Computed values

Compound & System & Method & Remark & C 1s binding energy (referenced to the vacuum level of the adsorbate-free surface, calibrated to one measured line) [eV] \\
\hline
hydroxylated α-cristobalite SiO$_{2}$(101) (single silanols, 4.9 OH/nm²) & C atom (in C7H12HfN; bonded to 3 H and N; C-N 1.45 Å) of the adsorbed product of the step O-Hf(C5H5)(NMe2)2* + H2 → O-HfH(C5H5)(NMe2)* + HNMe2 (earlier: HfCp(NMe2)3 binds at O-H and loses NMe2 as HNMe2), coverage 0.61 per nm² & PBEsol ΔSCF on r2SCAN+rVV10 geometries & its lab check passed, but had no case like this; the product may have lower forms & 290.96 \\